{"compound": "RhAgCuAl5", "space_group": "No. 156", "method": "DFT-r2SCAN", "electronic DOS in a window of about ±0.2 eV centered on the Fermi energy [states/eV per atom]": 0.301}
{"compound": "Mn2C", "space_group": "No. 58", "system": "90° spiral spin structure", "method": "DFT-r2SCAN", "remark": "doubtful", "energy relative to the solution from a ferromagnetic initial guess [meV per Mn atom]": 146.0}
{"compound": "Ag2ZnSi2", "space_group": "No. 12", "method": "HISS", "lowest ω_opt(Γ) (< 0 if imaginary) [1/cm]": 48.29}
{"compound": "Ti2Au2C", "space_group": "No. 166", "method": "vdW-DF-cx", "V/N [Å3/atom]": 14.5}